rhombohedral CdNa4As2 in R-3m by HSE06 -> atomic volume 29 Å³ per atom
orthorhombic CrSi2 in Fddd, +1.12% shear deformation between [010] and [100] by r²SCAN -> median energy of optical transitions 2.634 eV, E(ε) − E(0) 0.834 meV atom⁻¹, shear stress 2.066 GPa
monoclinic Cd4Se3Te in Cm, biaxial ε∥ = +2.4%, (100) plane by mBJ -> computed Eg 1.7 eV
tetragonal HoSe in I4/mmm, +2% axial strain in the [100] direction by GAM -> computed Eg 0.0 eV
Zr2TiS4Se2 in Cm by B3LYP -> computed Eg 1.5 eV
monoclinic C10H8N2 in P21/c, uniaxial strain ∥ [001]: +3%, transverse dimensions constant by r2SCAN+D3(BJ) -> electron effective mass 4.08 m_e
V3B4 in Immm by r2SCAN-L -> computed Eg 0.0 eV
Au3AgSn3 in Cm by PET-OMat-S (machine-learned potential) (remark: without LO-TO splitting) -> highest-frequency Γ mode without LO–TO splitting 150 1/cm
monoclinic Ni3Te4 in C2/m, at 4.5 GPa by r²SCAN -> atomic volume 19 Å³ per atom
orthorhombic ScCd2CuTe4 in Aem2 by rSCAN (remark: doubtful: it includes the strain energy of another functional's geometry) -> relative energy E_rel (reference: I-42m ordering) 5.150 meV atom⁻¹
tetragonal Rh2MoTa in P4/mmm, at 5 GPa by r²SCAN -> atomic volume 15 Å³ per atom
orthorhombic FeCN2 in Cmcm by HSE06 (remark: doubtful) -> computed Eg 1.6 eV
monoclinic C5H5Cl3GaN in P21/c by DD-RSH-CAM -> computed Eg 6.9 eV
monoclinic Hg4S3Te in Pm by PET-OMat-S (machine-learned potential) -> arithmetic mean of the Voigt and Reuss shear moduli 11.04 GPa, E_Hill 30.55 GPa, Voigt-Reuss-Hill Poisson ratio ν_VRH 0.383, aggregate compressional wave velocity VP 2.836 km s⁻¹, transverse acoustic velocity vT in polycrystalline form 1.234 km s⁻¹, elastic Debye temperature θD 134.5 K
rhombohedral CrRbSe2 in R-3m, uudd state by LDA -> magnetic moment 0.0 μB per atom
CaMn2O5 in Pmmn by SevenNet-0 (machine-learned potential) -> atomic volume 11 Å³ per atom
trigonal PtSnTiSe6 in P3m1, uniaxial strain ∥ [1-100]: +2%, transverse dimensions constant by vdW-DF3-opt1 -> electronic density of states near the Fermi level (within about 0.2 eV) 0.227 states/eV per atom
tetragonal Fe5Ge7 in I4mm by MACE-MPA-0 (machine-learned potential) -> frequency of the lowest Γ-point optical mode (negative values denote imaginary frequencies) 82.16 1/cm
trigonal Hf4Sb2AsP in P-3m1 by r²SCAN -> atomic volume 21 Å³ per atom
orthorhombic Ga2Ni4CdMg in Cmmm by r²SCAN -> atomic volume 13 Å³ per atom
hexagonal Hg2NBr in P63/mmc by GLLB-SC -> computed direct band gap 2.083 eV
monoclinic PbRb2Ge2Te4 in C2/m by HSE06 -> computed direct band gap 1.362 eV
Y3Pd in Cmcm, at 6 GPa by SG4 -> atomic volume 24 Å³ per atom
monoclinic Cd5Mg2STe6 in Cm, uniaxial strain ∥ [010]: +2%, transverse dimensions constant by PBEsol -> hole conductivity effective mass (directional harmonic mean) 0.438 m_e, E(ε) − E(0) 2.268 meV atom⁻¹, tension-positive uniaxial stress 1.251 GPa